{"compound": "hexagonal potassium lutetium oxide (KLuO2)", "space_group": "P63/mmc", "method": "r2SCAN meta-GGA", "volume [Å³ per atom]": 15}